{"compound": "amorphous HfO2 surface with an OH density of 6.7 nm⁻²", "system": "reaction O-H* + Hf(MeCp)2Me(OMe) → O-Hf(MeCp)2Me* + MeOH (Hf(MeCp)2Me(OMe) = methoxo(methyl)bis(methylcyclopentadienyl)hafnium) at a full inhibitor layer of ethanol (bound by EtOH + OH* → C2H5O* + H2O; 5.9 per nm²), 1.19 nm² of surface per supercell", "method": "r²SCAN+rVV10", "remark": "a surface atom is drawn up, over an unknown barrier; an unconfirmed saddle; one patch of a glass that a learned potential made", "Bader net atomic charge of the reacting H at the saddle point [e]": 0.61, "Bader net atomic charge of the reacting Hf at the saddle point [e]": 2.32}